DFT results

amorphous Si$_{3}$N$_{4}$ with areal densities of 4.3 × 10¹⁴ NH$_{2}$/cm² and 4.3 × 10¹⁴ NH/cm², Si atom (bonded to 2 H and I, and to N of the surface) of intact adsorbed SiH2I2, coverage 0.86 × 10¹⁴ cm⁻² | HSE06 ΔSCF on r2SCAN+rVV10 geometries (remark: its lab check passed, but had no case like this; one small patch, and a learned potential made the glass; the surface is metastable, as it has a lower form; partly dissociated, with a bond stretched by over 18%) | Si 2p3/2 binding energy (referenced to the vacuum level of the adsorbate-free surface, calibrated to one measured line) 105.27 eV | Si 2p3/2 binding energy shift relative to the substrate peak 0.00 eV
transformation of surface-bound Ta(CH$_{3}$O)$_{2}$(NH$_{3}$) into surface-bound Ta(CH$_{3}$OH)(CH$_{3}$O)(NH$_{2}$) on the nitrogen-terminated (10$\bar{1}$1) face of epsilon-TaN | harmonic transition-state theory on r2SCAN+rVV10//rev-vdW-DF2 (remark: the same calculation in rev-vdW-DF2 missed its lab check on barriers) | log10 of the forward rate constant in s⁻¹ at 200 °C 0.1 | log10 of the forward rate constant in s⁻¹ at 300 °C 2.3 | log10 of the forward rate constant in s⁻¹ at 400 °C 3.8 | base-10 logarithm of the reverse reaction rate constant in s⁻¹ at 300 °C 5.9
La substituting for Hf paired with an O vacancy at the 180° domain wall on (010) in polar orthorhombic (Pca2₁) Hf$_{0.5}$Zr$_{0.5}$O$_{2}$, tetragonal pattern preserved, polar layers aligned, layered cation ordering along c, charge state +1, defect at (0, 0, 0) and (0.25, -0.25, 0.25) in the nonpolar parent cell, 3-fold coordinated O site, one defect per 53 Å² of wall area, wall motion with O remaining inside its cation tetrahedron | HSE06 on r2SCAN+rVV10 geometries (remark: not checked against measurements) | energy barrier for moving the defect-free domain wall over the same wall area 0.145 eV
pristine (111) facet of Cu, ordered monolayer of the carboxylic acid C11H5F17O2 (R-COOH → RCOO* + ½ H2, R = 1H,1H,2H,2H-perfluorodecyl), surface density 3.04 molecules per nm², 1 in each cell | r2SCAN+rVV10 on rev-vdW-DF2 geometries (remark: not checked against measurements) | reaction energy per molecule relative to the uncoated surface and gas-phase molecules (negative = favorable) -1.56 eV | bare-surface work function Φ$_{0}$ 4.94 eV